DFT results

Formula  System  Method  Remark  Result
substitutional Cl at the O site in a-InGaZnO with In:Ga:Zn = 1:4:1  where the host O atom was bonded to Zn at 1.96 and 1.98 Å, to Ga at 2.02 Å and to In at 2.17 Å  DFT-HSE06  a learned potential made the glass; not checked against measurements; one site in one model  transition level below conduction band (+1/-1) -0.56 eV
the reaction Ti(N(CH3)2)3(NH2)(Cp)* → Ti(N(CH3)2)2(NH2)(Cp)* + N(CH3)2* on N/Ti-terminated TiN(100)  -  r²SCAN+rVV10//rev-vdW-DF2  the same calculation in rev-vdW-DF2 missed its lab check  activation barrier from the adsorbed reactant 0.66 eV